First-principles data

According to r²SCAN, As in place of Si at the WSi2(110) (tetragonal) / TiN(111) (Ti-terminated) coincidence interface (one solute per 0.71 nm² of interface, lattice-matched at 4:9 surface cells with a 0.2° twist, mismatch strain of 1.2% and 0.4% taken up by TiN) (remark: not checked against measurements; an idealized interface, with no sites tried inside the TiN; the conductor would break within itself first) has a free-surface segregation energy from a substitutional site in bulk WSi2 (negative if bound) (solute on the TiN fracture surface) of -2.29 eV.
According to r²SCAN, As substituting for Si at the coincidence interface of tetragonal WSi2(110) with Si-terminated 3C-SiC(111) (one solute per 0.71 nm² of interface, lattice-matched at 4:9 surface cells with a 0.2° twist, mismatch strain of -1.7% and -2.5% taken up by SiC) (remark: not checked against measurements; an idealized interface, with no sites tried inside the SiC; includes a transfer of charge that parted faces wouldn't have) has a free-surface segregation energy from a substitutional site in bulk WSi2 (negative if bound) (solute on the SiC fracture surface) of -2.43 eV.
According to r²SCAN, substitutional S on W sites at the WSi2(110)/TaN(0001) interface (tetragonal WSi2, Ta-terminated WC-type TaN) (one solute per 0.71 nm² of interface, lattice-matched at 4:9 surface cells with a 0.2° twist, mismatch strain of 3.1% and 2.3% taken up by TaN) (remark: not checked against measurements; an idealized interface, with no sites tried inside the TaN; the host has moments that may be an artifact; the conductor would break within itself first) has a free-surface segregation energy from a substitutional site in bulk WSi2 (negative if bound) (solute on the WSi2 fracture surface) of -6.69 eV.